Calculated properties

MACE-MPA-0 (machine-learned potential) run on Au4Pd6LaSr (space group Immm) finished: bulk modulus = 104 GPa
HISS+SOC run on Cd2Si2PSbAs2 (space group C2) finished: calculated band gap = 1.55 eV